Q: What does r2SCAN give for N at the Σ3 (112)[1-10] symmetric tilt grain boundary of bcc W (0.74 nm² per solute atom) (remark: not checked against measurements)?
A: The free-surface segregation energy from an interstitial site in bulk W (negative if bound) (solute left where the cleavage finds it) is -3.04 eV.